According to ωB97M-V//ωB97X-D3(BJ), gaseous PBr2⁻ (singlet, anion of: phosphorus dibromide) has an electronic energy of the triplet relative to the singlet of 0.43 eV. At the B2GP-PLYP-D3(BJ)//ωB97X-D3(BJ) level, the gas-phase dissociative electron attachment e⁻ + GeCl3(OPh) → GeCl3 + OPh⁻ (remark: not checked against measurements) shows a thermochemical threshold energy at 0 K of 0.71 eV.